Formula & Space group & Method & Incompressibility [GPa] \\
\hline
Ba4LaO5 & I4 & r²SCAN+rVV10 & 81 \\
SrGaGe & P63/mmc & r²SCAN+rVV10 & 53 \\